Simulation summary

compound	symmetry	method	remark	CBM effective mass [mₑ]
NaH2SI	Pmma	mBEEF	-	0.40
ZrSiC2	P3m1	SCAN+rVV10	doubtful	0.26
ordered Ga0.4Al0.6As	R3m	DFT-PBEsol	-	0.07
SrAg2GeS3Se	P1	MS0	-	0.27
InSnIBr2	C2/m	DFT (LDA)	-	0.47
KAlS2	I-4m2	DFT-PBEsol	-	0.41
AlNbO4	P2/c	DFT-r2SCAN	-	1.45
ordered Cs0.5Na0.5I	P4/nmm	DFT-PBEsol	doubtful: two programs disagree under PBEsol	0.32
Li2Mg2SbP	P4mm	SCAN	doubtful	0.43
GaB2P2Sb	P3m1	AK13	-	0.26
Na3Sr3P2Sb	P-62m	DFT-HSE06	-	0.20
Rb2PtF4Cl2	I4/mmm	r2SCAN-L	-	0.74
GeSbO2I	I4mm	WC	-	0.24
RbNaTe	P4/nmm	DFT-r2SCAN	-	0.24
Au6As2O6SeS	R3	rMS-RPBEl	doubtful	0.93
MgTl2SiS4	I-42m	SCAN+rVV10	-	0.29
MgZn2Se3	P63mc	DFT-r2SCAN	-	0.15
Cd2Zn3S3Se2	R3m	DFT-PBEsol	-	0.11
YCd2PO6	R-3	GAM	-	0.33
YAlO3	Pmc21	DFT-PBEsol	doubtful	0.88
CsNaIn2O2	Cm	DFT-r2SCAN	-	0.47
ordered In0.2Ga0.8As	Imm2	DFT-r2SCAN	-	0.04
SrGeBr	R-3m	DFT-HSE06	doubtful: the gap is so narrow that the bands may be inverted	0.09
CsCdTlF4	I4mm	r2SCAN+D3(BJ)	-	0.58
Ba2CdH6	Fm-3m	optB88-vdW	-	0.44
ScY2Ga2N5	R3m	DFT-PBEsol	-	0.21
AsTeCl	P63mc	GAM	-	0.21
NaAgCdSiTe4	I-4	DFT (LDA)	-	0.11
OsRuFe2P8	C2/m	mTASK	-	1.14
rhombohedral perovskite potassium niobate	-	DFT (LDA)	-	0.52
KSr2AsO	P4/mmm	rMS-RPBEl	-	0.18
CaMgPd2O6	Amm2	DFT-r2SCAN	doubtful	1.08